Relaxed structures from a DFT study of Ti substituting for Al at the Σ5 (210)[001] symmetric tilt grain boundary in CsCl-type NiAl

They can include metastable forms and reference structures, such as a clean host or a free molecule. Learned potentials proposed many of the starting structures, and made any amorphous part.

A periodic cell (Al87Ni88Ti), relaxed in r2SCAN with the first 24 atoms held:
176
Lattice="5.7275 6.4036 0 -5.7275 6.4036 0 0 0 28.8485" pbc="T T T"
Al -2.148 4.396 0.746
Al 0.716 4.396 0.746
Al 3.58 4.396 0.746
Al 0.716 10.8 0.746
Ni -3.58 6.177 1.605
Ni -0.716 6.177 1.605
Ni 2.148 6.177 1.605
Ni 5.012 6.177 1.605
Al 0.716 1.721 1.888
Al -2.148 8.125 1.888
Al 0.716 8.125 1.888
Al 3.58 8.125 1.888
Ni -2.148 4.043 27.233
Ni 0.716 4.044 27.233
Ni 3.58 4.043 27.233
Ni 0.716 10.447 27.233
Al -0.716 2.226 28.099
Al -3.58 8.63 28.099
Al -0.716 8.63 28.099
Al 2.148 8.63 28.099
Ni -5.012 6.721 28.502
Ni -2.148 6.721 28.502
Ni 0.716 6.721 28.502
Ni 3.58 6.721 28.502
Ni -0.716 3.613 2.636
Ni 2.147 3.613 2.636
Ni -0.715 10.017 2.636
Ni 2.149 10.017 2.636
Al -2.148 5.538 3.389
Al 0.715 5.538 3.387
Al 3.58 5.536 3.387
Al 0.717 11.941 3.387
Ni -0.719 1.112 3.922
Ni -3.582 7.517 3.926
Ni -0.715 7.517 3.926
Ni 2.15 7.516 3.922
Al -2.148 2.991 4.576
Al 0.713 2.989 4.576
Al -2.148 9.392 4.575
Al 0.718 9.393 4.576
Ni -3.582 4.887 5.266
Ni -0.715 4.887 5.266
Ni 2.147 4.885 5.26
Ni -0.716 11.289 5.261
Al -5.016 6.825 5.871
Al -2.149 6.825 5.873
Al 0.718 6.825 5.871
Al 3.579 6.824 5.87
Ni -0.721 2.327 6.482
Ni -3.584 8.73 6.48
Ni -0.713 8.729 6.48
Ni 2.15 8.731 6.483
Al -2.149 4.259 7.171
Al 0.715 4.258 7.17
Al 3.578 4.258 7.165
Al 0.714 10.662 7.17
Ni -3.587 6.192 7.811
Ni -0.713 6.192 7.811
Ni 2.151 6.193 7.811
Ni 5.004 6.193 7.811
Al 0.709 1.712 8.425
Al -2.15 8.116 8.421
Al 0.718 8.115 8.425
Al 3.578 8.117 8.429
Ni -0.717 3.646 9.091
Ni 2.148 3.642 9.076
Ni -0.722 10.046 9.076
Ni 2.145 10.049 9.09
Al -2.151 5.547 9.73
Al 0.723 5.546 9.737
Al 0.703 11.95 9.737
Al 3.577 5.546 9.754
Ni -3.579 7.47 10.344
Ni -0.723 7.471 10.344
Ni -0.726 1.07 10.364
Ni 2.152 7.474 10.364
Al -2.151 2.981 10.979
Al 0.723 2.993 10.969
Al -2.151 9.409 10.978
Al 0.703 9.398 10.968
Ni -3.579 4.866 11.674
Ni -0.724 4.865 11.674
Ni 2.157 4.873 11.727
Ni -0.73 11.277 11.728
Al -4.993 6.816 12.253
Al -2.151 6.816 12.273
Al 0.69 6.815 12.252
Al 3.576 6.806 12.333
Ni -0.706 2.321 12.813
Ni -3.566 8.738 12.806
Ni -0.735 8.738 12.806
Ni 2.128 8.725 12.813
Al -2.151 4.143 13.661
Al 0.706 4.146 13.672
Al 0.719 10.553 13.673
Ti 3.576 4.229 13.854
Ni -3.563 6.071 14.066
Ni -0.736 6.071 14.067
Ni 2.032 6.136 14.074
Ni 5.118 6.137 14.074
Al -0.725 2.011 15.19
Al -3.597 8.419 15.164
Al -0.707 8.418 15.164
Al 2.147 8.414 15.19
Ni -4.975 6.639 16.043
Ni -2.151 6.621 16.028
Ni 0.672 6.639 16.045
Ni 3.575 6.579 15.971
Al -3.569 4.669 16.321
Al -0.734 4.669 16.322
Al 2.098 4.684 16.322
Al -0.675 11.087 16.321
Ni -2.152 9.236 16.988
Ni -2.153 2.76 17.072
Ni 0.694 2.773 17.09
Ni 0.728 9.177 17.09
Al -0.726 0.842 17.801
Al 2.15 7.245 17.802
Al -3.565 7.278 17.821
Al -0.739 7.278 17.822
Ni 0.701 5.284 18.348
Ni 3.577 5.283 18.348
Ni 0.725 11.688 18.347
Ni -2.151 5.284 18.36
Al -0.725 3.401 19.013
Al 2.151 3.406 18.995
Al -0.725 9.81 18.995
Al 2.151 9.805 19.013
Ni 0.715 1.505 19.685
Ni -2.151 7.913 19.715
Ni 0.711 7.908 19.686
Ni 3.577 7.899 19.682
Al -3.581 5.969 20.302
Al -0.72 5.969 20.302
Al 2.144 5.965 20.295
Al 5.011 5.965 20.295
Ni -2.15 4.063 20.922
Ni 0.716 4.063 20.906
Ni 3.578 4.054 20.914
Ni 0.712 10.467 20.906
Al -0.719 2.127 21.595
Al -3.586 8.532 21.601
Al -0.714 8.532 21.601
Al 2.147 8.53 21.595
Ni -5.015 6.595 22.236
Ni -2.149 6.59 22.249
Ni 0.716 6.595 22.236
Ni 3.578 6.59 22.229
Al -3.585 4.672 22.858
Al -0.713 4.672 22.858
Al 2.147 4.673 22.858
Al -0.717 11.076 22.858
Ni -2.149 2.74 23.512
Ni 0.714 2.737 23.517
Ni -2.149 9.139 23.518
Ni 0.717 9.14 23.518
Al -0.719 0.834 24.161
Al -3.583 7.238 24.165
Al -0.714 7.238 24.165
Al 2.15 7.237 24.161
Ni -2.148 5.326 24.792
Ni 0.716 5.323 24.795
Ni 3.579 5.323 24.797
Ni 0.714 11.727 24.795
Al -0.717 3.394 25.395
Al 2.147 3.394 25.395
Al -0.716 9.798 25.395
Al 2.148 9.798 25.395
Ni 0.714 1.506 26.107
Ni -2.148 7.911 26.105
Ni 0.717 7.909 26.107
Ni 3.58 7.91 26.106
Al -3.58 5.967 26.728
Al -0.716 5.967 26.728
Al 2.148 5.967 26.728
Al 5.011 5.967 26.728

A periodic cell (Al87Ni88Ti), relaxed in r2SCAN with the first 24 atoms held:
176
Lattice="5.7275 6.4036 0 -5.7275 6.4036 0 0 0 28.8485" pbc="T T T"
Al -2.148 4.396 0.746
Al 0.716 4.396 0.746
Al 3.58 4.396 0.746
Al 0.716 10.8 0.746
Ni -3.58 6.177 1.605
Ni -0.716 6.177 1.605
Ni 2.148 6.177 1.605
Ni 5.012 6.177 1.605
Al 0.716 1.721 1.888
Al -2.148 8.125 1.888
Al 0.716 8.125 1.888
Al 3.58 8.125 1.888
Ni -2.148 4.043 27.233
Ni 0.716 4.044 27.233
Ni 3.58 4.043 27.233
Ni 0.716 10.447 27.233
Al -0.716 2.226 28.099
Al -3.58 8.63 28.099
Al -0.716 8.63 28.099
Al 2.148 8.63 28.099
Ni -5.012 6.721 28.502
Ni -2.148 6.721 28.502
Ni 0.716 6.721 28.502
Ni 3.58 6.721 28.502
Ni -0.715 3.613 2.636
Ni 2.148 3.614 2.637
Ni -0.716 10.018 2.636
Ni 2.149 10.018 2.637
Al -2.147 5.539 3.388
Al 0.715 5.539 3.388
Al 3.58 5.539 3.388
Al 0.716 11.942 3.388
Ni -0.716 1.114 3.922
Ni -3.58 7.519 3.921
Ni -0.716 7.52 3.923
Ni 2.148 7.519 3.921
Al -2.147 2.991 4.577
Al 0.715 2.991 4.577
Al -2.149 9.396 4.576
Al 0.717 9.396 4.576
Ni -3.578 4.888 5.262
Ni -0.716 4.889 5.267
Ni 2.146 4.888 5.262
Ni -0.716 11.293 5.263
Al -5.011 6.829 5.87
Al -2.148 6.83 5.869
Al 0.715 6.83 5.869
Al 3.578 6.829 5.87
Ni -0.717 2.33 6.486
Ni -3.581 8.735 6.482
Ni -0.717 8.739 6.482
Ni 2.147 8.734 6.482
Al -2.149 4.263 7.172
Al 0.715 4.263 7.171
Al 3.576 4.267 7.167
Al 0.718 10.67 7.167
Ni -3.577 6.203 7.807
Ni -0.717 6.2 7.804
Ni 2.143 6.203 7.807
Ni 5.01 6.203 7.807
Al 0.716 1.718 8.43
Al -2.147 8.123 8.426
Al 0.712 8.123 8.426
Al 3.576 8.122 8.43
Ni -0.718 3.65 9.09
Ni 2.149 3.654 9.089
Ni -0.718 10.061 9.076
Ni 2.143 10.058 9.089
Al -2.15 5.554 9.737
Al 0.714 5.554 9.737
Al 3.574 5.561 9.732
Al 0.718 11.964 9.732
Ni -0.718 1.064 10.365
Ni -3.57 7.479 10.363
Ni -0.718 7.464 10.354
Ni 2.133 7.479 10.364
Al -2.154 2.996 10.967
Al 0.717 2.997 10.967
Al -2.141 9.407 10.965
Al 0.704 9.407 10.965
Ni -3.588 4.888 11.685
Ni -0.719 4.876 11.681
Ni 2.151 4.888 11.685
Ni -0.718 11.307 11.673
Al -4.997 6.838 12.287
Al -2.144 6.827 12.303
Al 0.706 6.827 12.304
Al 3.56 6.838 12.288
Ni -0.719 2.337 12.799
Ni -3.567 8.757 12.8
Ni -0.718 8.753 12.802
Ni 2.13 8.757 12.8
Al -2.149 4.155 13.665
Al 0.711 4.155 13.665
Al 3.585 4.173 13.68
Al 0.707 10.576 13.68
Ni -3.576 6.076 14.08
Ni -0.719 6.062 14.085
Ni 2.139 6.076 14.081
Ni 5.01 6.132 14.055
Al -0.72 1.999 15.171
Al -3.574 8.412 15.159
Al -0.72 8.372 15.16
Al 2.134 8.412 15.159
Ni -4.997 6.618 16.027
Ni -2.155 6.616 16.041
Ni 0.715 6.616 16.041
Ni 3.558 6.616 16.027
Ti -0.72 11.072 16.245
Al -3.569 4.661 16.318
Al -0.72 4.666 16.319
Al 2.128 4.661 16.319
Ni -2.151 2.768 17.067
Ni 0.709 2.768 17.066
Ni -2.17 9.16 17.063
Ni 0.728 9.16 17.062
Al -0.72 0.84 17.812
Al -3.591 7.24 17.832
Al 2.151 7.241 17.831
Al -0.72 7.25 17.823
Ni 3.586 5.263 18.32
Ni 0.702 11.666 18.32
Ni -2.151 5.27 18.356
Ni 0.713 5.271 18.357
Al -0.719 3.396 19.004
Al 2.149 3.394 19.01
Al -0.72 9.794 18.998
Al 2.14 9.798 19.01
Ni 0.707 1.506 19.7
Ni -2.154 7.891 19.705
Ni 0.716 7.89 19.704
Ni 3.582 7.909 19.7
Al -3.591 5.954 20.302
Al -0.719 5.955 20.304
Al 2.154 5.954 20.302
Al 5.009 5.953 20.292
Ni 3.58 4.048 20.922
Ni -2.151 4.052 20.917
Ni 0.715 4.052 20.917
Ni 0.711 10.451 20.922
Al -0.718 2.122 21.605
Al -3.583 8.523 21.605
Al -0.718 8.522 21.602
Al 2.147 8.523 21.605
Ni -5.017 6.586 22.237
Ni -2.153 6.581 22.235
Ni 0.717 6.58 22.236
Ni 3.582 6.585 22.238
Al -3.584 4.665 22.861
Al -0.718 4.666 22.862
Al 2.149 4.665 22.861
Al -0.718 11.068 22.863
Ni -2.148 2.731 23.522
Ni 0.713 2.731 23.521
Ni -2.15 9.133 23.521
Ni 0.716 9.133 23.521
Al -0.717 0.829 24.166
Al -3.582 7.231 24.164
Al -0.717 7.231 24.163
Al 2.148 7.231 24.165
Ni -2.151 5.32 24.794
Ni 0.716 5.321 24.794
Ni 3.58 5.321 24.799
Ni 0.714 11.724 24.8
Al -0.716 3.392 25.398
Al 2.147 3.392 25.397
Al -0.716 9.794 25.397
Al 2.148 9.795 25.397
Ni 0.715 1.504 26.108
Ni -2.149 7.908 26.103
Ni 0.716 7.908 26.104
Ni 3.58 7.907 26.108
Al -3.579 5.966 26.729
Al -0.716 5.967 26.727
Al 2.147 5.966 26.729
Al 5.012 5.966 26.73

A periodic cell (Al87Ni88Ti), relaxed in r2SCAN with the first 24 atoms held:
176
Lattice="5.7275 6.4036 0 -5.7275 6.4036 0 0 0 28.8485" pbc="T T T"
Al -2.148 4.396 0.746
Al 0.716 4.396 0.746
Al 3.58 4.396 0.746
Al 0.716 10.8 0.746
Ni -3.58 6.177 1.605
Ni -0.716 6.177 1.605
Ni 2.148 6.177 1.605
Ni 5.012 6.177 1.605
Al 0.716 1.721 1.888
Al -2.148 8.125 1.888
Al 0.716 8.125 1.888
Al 3.58 8.125 1.888
Ni -2.148 4.043 27.233
Ni 0.716 4.044 27.233
Ni 3.58 4.043 27.233
Ni 0.716 10.447 27.233
Al -0.716 2.226 28.099
Al -3.58 8.63 28.099
Al -0.716 8.63 28.099
Al 2.148 8.63 28.099
Ni -5.012 6.721 28.502
Ni -2.148 6.721 28.502
Ni 0.716 6.721 28.502
Ni 3.58 6.721 28.502
Ni -0.716 3.614 2.636
Ni 2.146 3.614 2.637
Ni -0.716 10.018 2.639
Ni 2.15 10.018 2.636
Al -2.147 5.541 3.387
Al 0.715 5.541 3.387
Al 3.579 5.538 3.388
Al 0.717 11.942 3.388
Ni -0.717 1.114 3.922
Ni -3.583 7.52 3.922
Ni -0.716 7.521 3.921
Ni 2.15 7.519 3.922
Al -2.145 2.992 4.578
Al 0.711 2.991 4.578
Al -2.151 9.396 4.577
Al 0.719 9.396 4.577
Ni -3.574 4.89 5.262
Ni -0.717 4.895 5.264
Ni 2.141 4.889 5.262
Ni -0.716 11.291 5.262
Al -5.012 6.828 5.872
Al -2.149 6.836 5.867
Al 0.715 6.835 5.867
Al 3.578 6.827 5.872
Ni -0.718 2.326 6.491
Ni -3.589 8.736 6.484
Ni -0.717 8.744 6.482
Ni 2.155 8.736 6.484
Al -2.139 4.265 7.17
Al 0.703 4.265 7.17
Al 3.572 4.269 7.166
Al 0.721 10.672 7.166
Ni -3.57 6.203 7.807
Ni -0.718 6.213 7.805
Ni 2.134 6.202 7.806
Ni 5.01 6.197 7.811
Al 0.716 1.712 8.44
Al -2.156 8.132 8.419
Al 0.719 8.131 8.42
Al 3.575 8.115 8.44
Ni -0.719 3.635 9.11
Ni 2.121 3.664 9.074
Ni -0.719 10.074 9.074
Ni 2.17 10.066 9.075
Al -2.135 5.556 9.742
Al 0.697 5.556 9.742
Al 3.565 5.569 9.731
Al 0.725 11.973 9.731
Ni -0.72 7.498 10.332
Ni -0.719 1.065 10.382
Ni -3.553 7.464 10.379
Ni 2.115 7.463 10.38
Al -2.174 9.431 10.922
Al 0.735 9.43 10.923
Al -2.17 2.975 10.991
Al 0.731 2.975 10.99
Ni -0.72 4.843 11.69
Ni -3.569 4.894 11.684
Ni 2.13 4.895 11.683
Ni -0.719 11.322 11.654
Al -4.987 6.835 12.311
Al -2.104 6.821 12.316
Al 0.664 6.821 12.317
Al 3.548 6.835 12.311
Ni -0.722 8.827 12.695
Ni -0.719 2.322 12.819
Ni -3.492 8.74 12.828
Ni 2.052 8.739 12.829
Al -2.183 4.109 13.662
Al 0.744 4.11 13.663
Al 3.579 4.209 13.68
Al 0.71 10.611 13.679
Ni -0.72 5.935 14.105
Ni -3.541 6.079 14.091
Ni 2.102 6.081 14.091
Ni 5.01 6.118 14.07
Ti -0.717 8.337 15.004
Al -0.719 1.994 15.19
Al -3.61 8.397 15.187
Al 2.172 8.399 15.188
Ni -5.026 6.603 16.041
Ni -2.138 6.633 16.029
Ni 0.7 6.633 16.028
Ni 3.587 6.602 16.041
Al -3.588 4.66 16.321
Al -0.719 4.662 16.333
Al 2.15 4.66 16.32
Al -0.719 11.036 16.279
Ni -2.141 9.15 17.045
Ni 0.702 9.15 17.047
Ni -2.151 2.773 17.079
Ni 0.711 2.773 17.079
Al -0.719 0.847 17.823
Al -3.583 7.249 17.82
Al 2.145 7.248 17.821
Al -0.719 7.251 17.824
Ni 3.585 5.272 18.348
Ni 0.706 11.676 18.348
Ni -2.161 5.266 18.35
Ni 0.724 5.265 18.35
Al -0.719 3.4 19.015
Al 2.155 3.392 19.007
Al -0.718 9.792 18.997
Al 2.135 9.796 19.008
Ni 0.715 1.502 19.695
Ni -2.149 7.896 19.704
Ni 0.713 7.896 19.704
Ni 3.575 7.906 19.695
Al -3.584 5.957 20.3
Al -0.718 5.954 20.298
Al 2.148 5.957 20.3
Al 5.01 5.961 20.299
Ni -2.154 4.051 20.916
Ni 0.72 4.051 20.916
Ni 3.583 4.055 20.913
Ni 0.709 10.459 20.912
Al -0.718 2.123 21.602
Al -3.579 8.525 21.603
Al -0.717 8.524 21.603
Al 2.144 8.525 21.603
Ni -5.015 6.588 22.236
Ni -2.15 6.586 22.238
Ni 0.716 6.586 22.238
Ni 3.58 6.588 22.236
Al -3.583 4.669 22.86
Al -0.717 4.668 22.858
Al 2.15 4.669 22.86
Al -0.717 11.072 22.861
Ni -2.15 2.735 23.516
Ni 0.717 2.735 23.516
Ni -2.147 9.138 23.52
Ni 0.714 9.138 23.521
Al -0.716 0.831 24.164
Al -3.581 7.234 24.164
Al -0.716 7.234 24.165
Al 2.148 7.234 24.164
Ni -2.149 5.322 24.795
Ni 0.716 5.322 24.795
Ni 3.58 5.32 24.797
Ni 0.714 11.724 24.797
Al -0.716 3.393 25.395
Al 2.147 3.392 25.396
Al -0.716 9.795 25.398
Al 2.148 9.796 25.396
Ni 0.716 1.505 26.106
Ni -2.148 7.908 26.107
Ni 0.716 7.908 26.107
Ni 3.58 7.909 26.106
Al -3.58 5.966 26.728
Al -0.716 5.966 26.728
Al 2.148 5.967 26.728
Al 5.012 5.967 26.729

A periodic cell (Al87Ni88Ti), relaxed in r2SCAN with the first 24 atoms held:
176
Lattice="5.7275 6.4036 0 -5.7275 6.4036 0 0 0 28.8485" pbc="T T T"
Al -2.148 4.396 0.746
Al 0.716 4.396 0.746
Al 3.58 4.396 0.746
Al 0.716 10.8 0.746
Ni -3.58 6.177 1.605
Ni -0.716 6.177 1.605
Ni 2.148 6.177 1.605
Ni 5.012 6.177 1.605
Al 0.716 1.721 1.888
Al -2.148 8.125 1.888
Al 0.716 8.125 1.888
Al 3.58 8.125 1.888
Ni -2.148 4.043 27.233
Ni 0.716 4.044 27.233
Ni 3.58 4.043 27.233
Ni 0.716 10.447 27.233
Al -0.716 2.226 28.099
Al -3.58 8.63 28.099
Al -0.716 8.63 28.099
Al 2.148 8.63 28.099
Ni -5.012 6.721 28.502
Ni -2.148 6.721 28.502
Ni 0.716 6.721 28.502
Ni 3.58 6.721 28.502
Ni -0.714 3.616 2.638
Ni 2.149 3.614 2.638
Ni -0.717 10.017 2.637
Ni 2.147 10.019 2.638
Al -2.148 5.539 3.388
Al 0.716 5.54 3.388
Al 3.58 5.542 3.387
Al 0.716 11.944 3.388
Ni -0.715 1.117 3.924
Ni -3.579 7.52 3.921
Ni -0.718 7.52 3.921
Ni 2.145 7.521 3.924
Al -2.148 2.992 4.578
Al 0.717 2.991 4.578
Al -2.148 9.397 4.576
Al 0.714 9.395 4.578
Ni -3.582 4.889 5.261
Ni -0.715 4.889 5.261
Ni 2.148 4.891 5.262
Ni -0.718 11.294 5.261
Al -5.011 6.831 5.87
Al -2.149 6.829 5.87
Al 0.712 6.832 5.87
Al 3.578 6.832 5.869
Ni -0.714 2.33 6.487
Ni -3.575 8.737 6.487
Ni -0.723 8.737 6.487
Ni 2.143 8.734 6.487
Al -2.15 4.268 7.167
Al 0.713 4.267 7.166
Al 3.578 4.269 7.168
Al 0.715 10.671 7.166
Ni -3.58 6.202 7.806
Ni -0.72 6.202 7.806
Ni 2.143 6.205 7.806
Ni 5.013 6.205 7.806
Al 0.717 1.72 8.43
Al -2.15 8.122 8.442
Al 0.709 8.124 8.43
Al 3.577 8.124 8.424
Ni -0.72 3.654 9.076
Ni 2.143 3.665 9.079
Ni -0.717 10.069 9.079
Ni 2.146 10.057 9.076
Al 0.707 5.566 9.738
Al 3.577 5.562 9.735
Al 0.718 11.969 9.738
Al -2.151 5.565 9.754
Ni -0.729 1.076 10.362
Ni -3.58 7.474 10.39
Ni -0.722 7.475 10.39
Ni 2.155 7.479 10.362
Al -2.151 3.015 10.965
Al 0.709 2.999 10.956
Al -2.151 9.407 10.962
Al 0.716 9.402 10.955
Ni -3.592 4.896 11.7
Ni -0.711 4.896 11.7
Ni 2.144 4.89 11.672
Ni -0.719 11.294 11.673
Al -5.039 6.836 12.306
Al 0.735 6.837 12.306
Al 3.576 6.831 12.304
Ti -2.151 6.844 12.424
Ni -0.733 2.36 12.802
Ni 2.118 2.373 12.799
Ni -0.694 8.778 12.799
Ni 2.156 8.764 12.802
Al -2.151 4.177 13.693
Al 0.716 4.151 13.683
Al 3.576 4.154 13.66
Al 0.709 10.555 13.684
Ni -3.658 6.048 14.113
Ni -0.644 6.048 14.114
Ni 2.16 6.059 14.087
Ni 4.993 6.059 14.087
Al -0.725 1.988 15.167
Al -3.582 8.37 15.159
Al -0.722 8.37 15.159
Al 2.149 8.392 15.167
Ni -2.151 6.575 16.001
Ni 3.576 6.612 16.048
Ni -5.044 6.611 16.056
Ni 0.742 6.611 16.058
Al -3.602 4.652 16.337
Al -0.7 4.652 16.337
Al 2.151 4.653 16.316
Al -0.727 11.056 16.316
Ni -2.152 2.772 17.065
Ni 0.726 2.754 17.066
Ni -2.153 9.162 17.056
Ni 0.697 9.157 17.066
Al -0.726 0.85 17.832
Al -3.575 7.235 17.808
Al -0.727 7.235 17.808
Al 2.152 7.254 17.832
Ni -2.151 5.263 18.34
Ni 0.728 5.266 18.359
Ni 3.577 5.268 18.358
Ni 0.698 11.669 18.358
Al -0.714 3.392 19.006
Al 2.15 3.386 19.006
Al -0.724 9.789 19.006
Al 2.141 9.795 19.006
Ni 0.721 1.492 19.693
Ni -2.151 7.891 19.691
Ni 0.705 7.896 19.693
Ni 3.577 7.903 19.705
Al -3.581 5.952 20.298
Al -0.719 5.952 20.298
Al 2.147 5.958 20.306
Al 5.008 5.958 20.305
Ni -2.15 4.049 20.914
Ni 0.718 4.051 20.914
Ni 3.578 4.051 20.916
Ni 0.71 10.455 20.913
Al -0.714 2.121 21.602
Al -3.579 8.522 21.601
Al -0.721 8.522 21.6
Al 2.143 8.524 21.602
Ni -5.01 6.587 22.236
Ni -2.149 6.582 22.236
Ni 0.712 6.587 22.236
Ni 3.578 6.588 22.239
Al -3.581 4.666 22.859
Al -0.717 4.666 22.859
Al 2.146 4.668 22.86
Al -0.717 11.071 22.86
Ni -2.149 2.732 23.52
Ni 0.716 2.732 23.517
Ni -2.149 9.136 23.519
Ni 0.714 9.135 23.517
Al -0.715 0.829 24.164
Al -3.579 7.232 24.163
Al -0.718 7.232 24.164
Al 2.146 7.233 24.164
Ni -2.148 5.318 24.797
Ni 0.715 5.32 24.797
Ni 3.579 5.322 24.795
Ni 0.716 11.723 24.797
Al -0.716 3.391 25.396
Al 2.148 3.392 25.396
Al -0.716 9.795 25.396
Al 2.147 9.794 25.396
Ni 0.717 1.504 26.106
Ni -2.148 7.908 26.107
Ni 0.715 7.908 26.106
Ni 3.58 7.907 26.106
Al -3.58 5.966 26.729
Al -0.716 5.966 26.729
Al 2.148 5.966 26.728
Al 5.012 5.966 26.728

A periodic cell (Al87Ni88Ti), relaxed in r2SCAN with the first 24 atoms held:
176
Lattice="5.7275 6.4036 0 -5.7275 6.4036 0 0 0 28.8485" pbc="T T T"
Al -2.148 4.396 0.746
Al 0.716 4.396 0.746
Al 3.58 4.396 0.746
Al 0.716 10.8 0.746
Ni -3.58 6.177 1.605
Ni -0.716 6.177 1.605
Ni 2.148 6.177 1.605
Ni 5.012 6.177 1.605
Al 0.716 1.721 1.888
Al -2.148 8.125 1.888
Al 0.716 8.125 1.888
Al 3.58 8.125 1.888
Ni -2.148 4.043 27.233
Ni 0.716 4.044 27.233
Ni 3.58 4.043 27.233
Ni 0.716 10.447 27.233
Al -0.716 2.226 28.099
Al -3.58 8.63 28.099
Al -0.716 8.63 28.099
Al 2.148 8.63 28.099
Ni -5.012 6.721 28.502
Ni -2.148 6.721 28.502
Ni 0.716 6.721 28.502
Ni 3.58 6.721 28.502
Ni -0.715 3.614 2.637
Ni 2.148 3.614 2.636
Ni -0.716 10.018 2.636
Ni 2.148 10.018 2.636
Al -2.148 5.539 3.387
Al 0.716 5.539 3.387
Al 3.58 5.539 3.387
Al 0.716 11.943 3.387
Ni -0.717 1.115 3.921
Ni -3.579 7.519 3.921
Ni -0.716 7.519 3.921
Ni 2.147 7.519 3.921
Al -2.148 2.992 4.575
Al 0.716 2.991 4.576
Al -2.148 9.396 4.576
Al 0.715 9.396 4.576
Ni -3.58 4.889 5.261
Ni -0.716 4.889 5.261
Ni 2.147 4.889 5.261
Ni -0.716 11.294 5.263
Al -5.012 6.831 5.867
Al -2.148 6.831 5.868
Al 0.714 6.831 5.868
Al 3.578 6.831 5.868
Ni -0.717 2.333 6.481
Ni -3.58 8.737 6.483
Ni -0.717 8.738 6.483
Ni 2.147 8.737 6.483
Al -2.149 4.266 7.168
Al 0.714 4.266 7.168
Al 3.578 4.267 7.167
Al 0.715 10.671 7.167
Ni -3.579 6.205 7.803
Ni -0.718 6.204 7.805
Ni 2.144 6.205 7.803
Ni 5.01 6.205 7.802
Al 0.715 1.721 8.426
Al -2.149 8.124 8.428
Al 0.713 8.124 8.428
Al 3.576 8.125 8.426
Ni -0.718 3.655 9.085
Ni 2.144 3.658 9.086
Ni -0.718 10.061 9.082
Ni 2.147 10.061 9.085
Al -2.149 5.561 9.732
Al 0.712 5.561 9.733
Al 3.576 5.562 9.726
Al 0.714 11.966 9.726
Ni -0.719 1.075 10.357
Ni -3.58 7.475 10.365
Ni -0.719 7.472 10.367
Ni 2.143 7.475 10.365
Al -2.15 3.002 10.965
Al 0.713 3.002 10.965
Al -2.151 9.403 10.96
Al 0.714 9.403 10.96
Ni -3.587 4.889 11.669
Ni -0.719 4.892 11.682
Ni 2.149 4.889 11.669
Ni -0.719 11.293 11.664
Al -5.022 6.835 12.284
Al -2.152 6.83 12.303
Al 0.713 6.83 12.304
Al 3.584 6.835 12.284
Ni -0.719 2.357 12.805
Ni -3.583 8.754 12.803
Ni -0.72 8.753 12.791
Ni 2.145 8.754 12.803
Al -2.156 4.174 13.668
Al 0.718 4.175 13.669
Al 3.583 4.161 13.66
Al 0.707 10.565 13.66
Ni -3.611 6.074 14.052
Ni -0.719 6.076 14.085
Ni 2.174 6.074 14.052
Ni 5.009 6.074 14.06
Al -0.719 8.402 15.141
Al -0.719 2.003 15.168
Al -3.601 8.401 15.163
Al 2.163 8.401 15.163
Ni -5.032 6.612 16.022
Ni -2.187 6.613 16.008
Ni 0.748 6.613 16.007
Ni 3.595 6.612 16.021
Al -3.586 4.668 16.305
Al -0.719 4.668 16.316
Al 2.147 4.668 16.306
Al -0.72 11.066 16.313
Ni -2.15 2.775 17.064
Ni 0.709 2.775 17.063
Ni -2.156 9.173 17.052
Ni 0.717 9.174 17.05
Al -0.719 0.849 17.818
Al -3.605 7.249 17.813
Ti -0.719 7.232 17.761
Al 2.167 7.249 17.812
Ni -2.166 5.268 18.344
Ni 0.727 5.269 18.343
Ni 3.583 5.268 18.349
Ni 0.707 11.671 18.348
Al -0.719 3.404 19.003
Al 2.154 3.386 19.007
Al -0.719 9.801 19.01
Al 2.134 9.788 19.007
Ni 0.703 1.506 19.702
Ni -2.154 7.896 19.691
Ni 0.716 7.895 19.692
Ni 3.587 7.909 19.701
Al -0.719 5.949 20.307
Al -3.584 5.959 20.298
Al 2.147 5.959 20.298
Al 5.009 5.958 20.297
Ni -2.157 4.044 20.92
Ni 0.721 4.044 20.92
Ni 3.577 4.057 20.924
Ni 0.715 10.461 20.925
Al -0.718 2.122 21.609
Al -3.582 8.523 21.608
Al -0.718 8.519 21.595
Al 2.146 8.522 21.608
Ni -5.014 6.585 22.239
Ni -2.154 6.584 22.242
Ni 0.718 6.584 22.243
Ni 3.579 6.584 22.24
Al -3.58 4.666 22.865
Al -0.717 4.666 22.86
Al 2.146 4.666 22.865
Al -0.717 11.071 22.863
Ni -2.151 2.728 23.521
Ni 0.716 2.728 23.521
Ni -2.144 9.134 23.52
Ni 0.71 9.134 23.519
Al -0.717 0.828 24.168
Al -3.581 7.231 24.167
Al -0.717 7.228 24.165
Al 2.147 7.231 24.167
Ni -2.15 5.317 24.798
Ni 0.717 5.318 24.797
Ni 3.581 5.319 24.799
Ni 0.713 11.722 24.799
Al -0.716 3.391 25.397
Al 2.148 3.39 25.397
Al -0.716 9.794 25.399
Al 2.147 9.793 25.398
Ni 0.717 1.504 26.106
Ni -2.147 7.908 26.107
Ni 0.714 7.908 26.108
Ni 3.578 7.908 26.107
Al -3.58 5.966 26.729
Al -0.716 5.965 26.729
Al 2.147 5.966 26.73
Al 5.012 5.966 26.731
